DFT results

With vdW-DF2, we obtain for NaAgC2 [P4/mmm] a C13 of 4.83 GPa, a C33 of 297.9 GPa, a C44 of 3.39 GPa and a Poisson's ratio (Voigt–Reuss–Hill average) of 0.295.
Calculations on Li2TlAsI6 [R-3] with HSE06 yield a C13 of 5.64 GPa, a C33 of 14.19 GPa, a C44 of 5.13 GPa, a Poisson's ratio (Voigt–Reuss–Hill average) of 0.252, a polycrystalline longitudinal elastic wave velocity vl of 2.111 km/s and a vt (polycrystal) of 1.216 km/s.
Calculations on H4SnNBr3 [R3] with GAM yield a C13 of 7.62 GPa, a C33 of 12.05 GPa, a C44 of 3.30 GPa, a Poisson's ratio (Voigt–Reuss–Hill average) of 0.361, a polycrystalline longitudinal elastic wave velocity vl of 2.314 km/s and a vt (polycrystal) of 1.078 km/s.
With PBEsol, we obtain for NaAlZrO4 [I-4] a C13 of 27.69 GPa, a C33 of 52.06 GPa, a C44 of 20.35 GPa, a Poisson's ratio (Voigt–Reuss–Hill average) of 0.279, a polycrystalline longitudinal elastic wave velocity vl of 4.684 km/s and a vt (polycrystal) of 2.592 km/s.
With r2SCAN, we obtain for Y2SnSe [R-3m] a C13 of 45.73 GPa, a C33 of 101.9 GPa, a C44 of 53.83 GPa, a Poisson's ratio (Voigt–Reuss–Hill average) of 0.266, a polycrystalline longitudinal elastic wave velocity vl of 4.324 km/s and a vt (polycrystal) of 2.440 km/s.
Calculations on In2Ga3Al2P7 [R3m] with PBEsol yield a C13 of 41.82 GPa, a C33 of 157.8 GPa, a C44 of 36.94 GPa, a Poisson's ratio (Voigt–Reuss–Hill average) of 0.270, a Vickers hardness (empirical model) of 6.449 GPa and a polycrystalline longitudinal elastic wave velocity vl of 5.911 km/s.
Calculations on YLuPSbO8 [I-4m2] with PBEsol yield a C13 of 96.47 GPa, a C33 of 311.9 GPa, a C44 of 44.59 GPa, a Poisson's ratio (Voigt–Reuss–Hill average) of 0.336, a polycrystalline longitudinal elastic wave velocity vl of 6.022 km/s and a vt (polycrystal) of 2.992 km/s.
Calculations on CsGaSbH [P3m1] with PBEsol yield a C13 of 14.08 GPa, a C33 of 33.42 GPa, a C44 of 16.31 GPa, a Poisson's ratio (Voigt–Reuss–Hill average) of 0.245, a polycrystalline longitudinal elastic wave velocity vl of 3.177 km/s and a vt (polycrystal) of 1.847 km/s.